DFT results

[DFT-r2SCAN] IrO2 (space group P4_2/mnm), Cl_i defect, lowest-energy site, Cl kicks out O and occupies its site, Cl coordinated by 3 Ir and 2 O, host O displaced off-lattice: energy quantum of the softest of the three localised chlorine vibrations with the host held fixed = 10 meV, Cl vibrational energy ħω (middle of three modes, frozen host lattice) = 56 meV, ħω_max of the three Cl modes (fixed host) = 69 meV